CH3C(CH)CC(CH2)CH3 adsorbate on Ru(10-11) by rev-vdW-DF2 -> shortest C-Ru distance (adsorbate C, surface Ru) 2.02 Å, shortest H-Ru distance (adsorbate H, surface Ru) 1.97 Å, longest C-C bond length in the adsorbate 1.52 Å, internal C-H bond length of the adsorbate 1.15 Å